## amorphous Al2O3 with 7.2 OH per 100 Å² of surface, reaction O-H* + MoCl5 → O-MoCl4* + HCl at a full inhibitor layer of pyrrole (bound by pyrrole + OH* → C4H4N* + H2O; 2.7 per nm²), less one molecule per cell,, 1.11 nm² surface unit cell, gas-phase pressure of 10 Pa
transition-state theory on r²SCAN+rVV10 results
remark: not checked against measurements; an unconfirmed saddle; one patch of a glass that a learned potential made; the separated products may be too high; the slab has a lower form; with estimated vibrations
log10(net TOF / s⁻¹) at 250 °C, without competing reactions: 4.1
log10(net TOF / s⁻¹) at 400 °C, without competing reactions: 4.1
log10(net TOF / s⁻¹) at 550 °C, without competing reactions: 4.0

## bare (0001) face of ruthenium, reaction Ru(PhEt)(Et-chd) → Ru(PhEt)* + Et-chd* (Ru(PhEt)(Et-chd) = (1-ethyl-1,4-cyclohexadiene)(ethylbenzene)ruthenium) at a full inhibitor layer of acetic acid (bound by AcOH → C2H3O2* + ½ H2; 7.6 per nm²), less one molecule per cell,, 1.57 nm² surface unit cell, gas-phase pressure of 10 Pa
transition-state theory on optB88-vdW//r²SCAN+rVV10 results
remark: not checked against measurements; a surface atom is drawn up, over an unknown barrier; from a constrained structure, not a true saddle; its electronic state is in doubt; the final products' energy is unknown; with estimated vibrations
log10(net TOF / s⁻¹) at 150 °C, without competing reactions: -77.5
log10(net TOF / s⁻¹) at 250 °C, without competing reactions: -62.7
log10(net TOF / s⁻¹) at 350 °C, without competing reactions: -52.7

## methylated amorphous SiO2 as a model for SiOCH, with 2.8 Si–CH3 nm⁻² and 1.4 OH nm⁻², reaction O-H* + Ru(EtCp)2 → O-Ru(EtCp)* + EtCpH (Ru(EtCp)2 = bis(ethylcyclopentadienyl)ruthenium) at a full inhibitor layer of pivalic acid (bound by tBuCOOH + OH* → C5H9O2* + H2O; 0.7 per nm²), 1.45 nm² surface unit cell, gas-phase pressure of 10 Pa
transition-state theory on r²SCAN+rVV10 results
remark: not checked against measurements; one patch of a glass that a learned potential made; the slab may have a lower form; with estimated vibrations
log10(net TOF / s⁻¹) at 150 °C, without competing reactions: -24.0
log10(net TOF / s⁻¹) at 250 °C, without competing reactions: -18.7
log10(net TOF / s⁻¹) at 350 °C, without competing reactions: -15.4

## bare W(110), reaction MoCp2H2 → MoH(C5H5)2* + H* (MoCp2H2 = bis(cyclopentadienyl)dihydridomolybdenum) at a full inhibitor layer of aniline (bound by aniline → C6H6N* + ½ H2; 2.0 per nm²), less one molecule per cell,, 1.48 nm² cell, gas at 10 Pa
transition-state theory on r²SCAN+rVV10 results
remark: not checked against measurements; an unconfirmed saddle; assumes that the H is carried off; with estimated vibrations
log10(net TOF / s⁻¹) at 150 °C, without competing reactions: 4.2
log10(net TOF / s⁻¹) at 250 °C, without competing reactions: 4.2
log10(net TOF / s⁻¹) at 350 °C, without competing reactions: 4.1

## amorphous Si3N4 with 4.3 NH2 and 4.3 NH per nm², reaction N-H* + MoCl5 → N-MoCl4* + HCl at a full inhibitor layer of butanoic acid (bound by nPrCOOH + NH2* → C4H7O2* + NH3; 4.3 per nm²), 1.16 nm² cell, gas at 10 Pa
transition-state theory on optB88-vdW//r²SCAN+rVV10 results
remark: not checked against measurements; from a constrained structure, not a true saddle; its edge-sharing tetrahedra may be unusually reactive; its electronic state is in doubt; one patch of a glass that a learned potential made; the separated products may be too high; the slab has a lower form; with estimated vibrations
log10(net TOF / s⁻¹) at 250 °C, without competing reactions: -13.2
log10(net TOF / s⁻¹) at 400 °C, without competing reactions: -10.7
log10(net TOF / s⁻¹) at 550 °C, without competing reactions: -9.1

## amorphous HfO2 with 6.7 OH per nm², reaction MoO2Cl2 → MoO2Cl* + Cl* at a full inhibitor layer of (dimethylamino)trimethylsilane (bound by SiMe3(NMe2) + H* → SiC3H9* + C2H7N; 2.5 per nm²), less one molecule per cell,, 1.19 nm² cell, gas at 10 Pa
transition-state theory on r²SCAN+rVV10 results
remark: not checked against measurements; from a constrained structure, not a true saddle; one patch of a glass that a learned potential made; the product can fall back, so it assumes a further step that takes 1 s; with estimated vibrations
log10(net TOF / s⁻¹) at 250 °C, without competing reactions: 2.0
log10(net TOF / s⁻¹) at 400 °C, without competing reactions: -0.8
log10(net TOF / s⁻¹) at 550 °C, without competing reactions: -3.1